Computed values

[r2SCAN] double perovskite Sr2NiIrO6 in #14: volume magnetization μ_0M = 0.48 T, ferromagnetic stabilization energy relative to the lowest competing magnetic order = 7 meV per magnetic atom
[r²SCAN+rVV10] technetium bromide TcBr3 in #189: volume magnetization μ_0M = 0.00 T, ferromagnetic stabilization energy relative to the lowest competing magnetic order = -9 meV per magnetic atom
[r2SCAN] potassium chromium rhenium oxide K2CrReO6 in #225: volume magnetization μ_0M = 0.00 T
[r2SCAN] CuO in Cccm: volume magnetization μ_0M = 0.00 T
[r2SCAN] manganese zinc gallium carbide Mn6ZnGaC2 in #225: volume magnetization μ_0M = 0.00 T, magnitude of the spin polarization at the Fermi level = 0.0 %, ferromagnetic stabilization energy relative to the lowest competing magnetic order = -30 meV per magnetic atom
[HSE06] barium vanadium tungsten oxide Ba2VWO6 in #225: volume magnetization μ_0M = 0.00 T
[r2SCAN] CuMn2F6 in C2 (remark: the magnetic order is undecided): volume magnetization μ_0M = 0.60 T, ferromagnetic stabilization energy relative to the lowest competing magnetic order = -0.9 meV per magnetic atom
[r²SCAN+U] barium cobalt oxide Ba3Co3O8 in #164: volume magnetization μ_0M = 0.39 T, ferromagnetic stabilization energy relative to the lowest competing magnetic order = -182.1 meV per magnetic atom
[r²SCAN+U] manganese palladium fluoride MnPdF4 in #65: volume magnetization μ_0M = 0.43 T
[r²SCAN+rVV10] potassium ruthenium tantalum oxide K2RuTaO6 in #225: volume magnetization μ_0M = 0.00 T, magnitude of the spin polarization at the Fermi level = 0.0 %, ferromagnetic stabilization energy relative to the lowest competing magnetic order = -154.2 meV per magnetic atom
[r2SCAN] rubidium silver copper fluoride Rb2AgCuF6 in #225: volume magnetization μ_0M = 0.00 T
[r2SCAN] TlFe2S3 in Cmcm: volume magnetization μ_0M = 0.00 T
[r²SCAN+U] manganese ruthenium oxide MnRuO4 in #109 (remark: the magnetic order is undecided): volume magnetization μ_0M = 0.00 T, magnitude of the spin polarization at the Fermi level = 0.0 %
[r²SCAN+U] iron oxide Fe5O6 in #12: volume magnetization μ_0M = 0.20 T
[r2SCAN] double perovskite Ba2YRuO6: volume magnetization μ_0M = 0.00 T, ferromagnetic stabilization energy relative to the lowest competing magnetic order = -48.1 meV per magnetic atom
[r²SCAN+U] cesium tungsten fluoride Cs3W2F9 in #160: volume magnetization μ_0M = 0.00 T, ferromagnetic stabilization energy relative to the lowest competing magnetic order = -255 meV per magnetic atom